| Formula | Space group | Functional | Result |
|---|---|---|---|
| Fe4Pd5Cu | P4/mmm | r2SCAN | states at the Fermi level 0.63 per eV per atom |
| MgZn2Ti3O8 | C2/m | HSE06 | theoretical band gap 1.56 eV |
| Ag4HfTe4 | I-42m | r²SCAN+rVV10 | hole mass (in the ab plane) 0.87 m_e; hole mass (along c) 3.8 m_e |
| beta-molybdenum monoboride | Cmcm | r2SCAN | mean Bader charge (Mo) 0.75 e; mean Bader charge (B) -0.75 e |